- C18H14Cl2N2Zn (No. 2): r2SCAN+rVV10 electric field gradient Vzz at Zn 1.12 ×10²¹ V/m², quadrupole asymmetry parameter for zinc 0.76, absolute value of the nuclear quadrupole coupling constant of zinc 3.30 MHz, highest nuclear quadrupole resonance frequency of zinc 0.908 MHz
- Ir2Co7Fe (No. 2): r2SCAN electric field gradient Vzz at Fe -2.57 ×10²¹ V/m², quadrupole asymmetry parameter for iron 0.52
- GaCoY2 (No. 11): r2SCAN electric field gradient Vzz at Co -6.77 ×10²¹ V/m², quadrupole asymmetry parameter for cobalt 0.09, absolute value of the nuclear quadrupole coupling constant of cobalt 68.8 MHz, highest nuclear quadrupole resonance frequency of cobalt 14.7 MHz, electric field gradient Vzz at Ga 4.50 ×10²¹ V/m², quadrupole asymmetry parameter for gallium 0.49
- La4P2SeCl (P2/m): r2SCAN+rVV10 electric field gradient Vzz at Se 2.28 ×10²¹ V/m², quadrupole asymmetry parameter for selenium 0.95, electric field gradient Vzz at Cl 0.48 ×10²¹ V/m², quadrupole asymmetry parameter for chlorine 0.29, absolute value of the nuclear quadrupole coupling constant of chlorine 0.946 MHz, highest nuclear quadrupole resonance frequency of chlorine 0.480 MHz
- GaAu2AgTe4 (No. 121): r2SCAN+rVV10 electric field gradient Vzz at Ag 1.66 ×10²¹ V/m², quadrupole asymmetry parameter for silver 0.00, electric field gradient Vzz at Ga -0.44 ×10²¹ V/m², quadrupole asymmetry parameter for gallium 0.00, absolute value of the nuclear quadrupole coupling constant of gallium 1.82 MHz, highest nuclear quadrupole resonance frequency of gallium 0.909 MHz
- Pt3YSi (No. 107): r2SCAN electric field gradient Vzz at Y 4.30 ×10²¹ V/m², quadrupole asymmetry parameter for yttrium 0.00, electric field gradient Vzz at Si -3.15 ×10²¹ V/m², quadrupole asymmetry parameter for silicon 0.00
- C6H7ClN2O3 (No. 14): r2SCAN+rVV10 electric field gradient Vzz at Cl 3.03 ×10²¹ V/m², quadrupole asymmetry parameter for chlorine 0.28, absolute value of the nuclear quadrupole coupling constant of chlorine 5.99 MHz, highest nuclear quadrupole resonance frequency of chlorine 3.03 MHz
- Sc2YSiC (No. 123): r2SCAN electric field gradient Vzz at Y -21.8 ×10²¹ V/m², quadrupole asymmetry parameter for yttrium 0.00, electric field gradient Vzz at Sc -13.3 ×10²¹ V/m², quadrupole asymmetry parameter for scandium 0.00, absolute value of the nuclear quadrupole coupling constant of scandium 70.6 MHz, highest nuclear quadrupole resonance frequency of scandium 15.1 MHz
- ZrInNiSe3 (No. 63): r2SCAN electric field gradient Vzz at Ni -9.44 ×10²¹ V/m², quadrupole asymmetry parameter for nickel 0.05, absolute value of the nuclear quadrupole coupling constant of nickel 37.0 MHz, highest nuclear quadrupole resonance frequency of nickel 18.5 MHz, electric field gradient Vzz at In -0.74 ×10²¹ V/m², quadrupole asymmetry parameter for indium 0.99
- PtSeS (P21/m): r2SCAN+rVV10 electric field gradient Vzz at Se -8.05 ×10²¹ V/m², quadrupole asymmetry parameter for selenium 0.00, electric field gradient Vzz at S -5.85 ×10²¹ V/m², quadrupole asymmetry parameter for sulfur 0.01, absolute value of the nuclear quadrupole coupling constant of sulfur 9.82 MHz, highest nuclear quadrupole resonance frequency of sulfur 4.91 MHz
- MnFe2ZnC (P4/mmm): r2SCAN electric field gradient Vzz at Zn 0.67 ×10²¹ V/m², quadrupole asymmetry parameter for zinc 0.11, absolute value of the nuclear quadrupole coupling constant of zinc 1.97 MHz, highest nuclear quadrupole resonance frequency of zinc 0.590 MHz, electric field gradient Vzz at C 0.45 ×10²¹ V/m², quadrupole asymmetry parameter for carbon 0.49
- Cu3PtMg2 (No. 166): r2SCAN electric field gradient Vzz at Mg 1.24 ×10²¹ V/m², quadrupole asymmetry parameter for magnesium 0.00, absolute value of the nuclear quadrupole coupling constant of magnesium 5.97 MHz, highest nuclear quadrupole resonance frequency of magnesium 1.79 MHz, electric field gradient Vzz at Cu -8.19 ×10²¹ V/m², quadrupole asymmetry parameter for copper 0.24
- CoFe7N2 (No. 225): r2SCAN electric field gradient Vzz at Co 0.00 ×10²¹ V/m², electric field gradient Vzz at N 0.00 ×10²¹ V/m²
- 3R β-copper thiocyanate: r2SCAN electric field gradient Vzz at N -3.56 ×10²¹ V/m², quadrupole asymmetry parameter for nitrogen 0.00, absolute value of the nuclear quadrupole coupling constant of nitrogen 1.76 MHz, highest nuclear quadrupole resonance frequency of nitrogen 1.32 MHz, electric field gradient Vzz at S 21.4 ×10²¹ V/m², quadrupole asymmetry parameter for sulfur 0.00
- LaK2CsBr6 (No. 146): r2SCAN+rVV10 electric field gradient Vzz at Cs 4.63 ×10²¹ V/m², quadrupole asymmetry parameter for cesium 0.00, absolute value of the nuclear quadrupole coupling constant of cesium 0.384 MHz, highest nuclear quadrupole resonance frequency of cesium 0.082 MHz, electric field gradient Vzz at La -1.06 ×10²¹ V/m², quadrupole asymmetry parameter for lanthanum 0.00
- LaAgSe2O8 (No. 2): r2SCAN electric field gradient Vzz at Ag 5.98 ×10²¹ V/m², quadrupole asymmetry parameter for silver 0.28, electric field gradient Vzz at La 10.7 ×10²¹ V/m², quadrupole asymmetry parameter for lanthanum 0.62, absolute value of the nuclear quadrupole coupling constant of lanthanum 53.2 MHz, highest nuclear quadrupole resonance frequency of lanthanum 10.9 MHz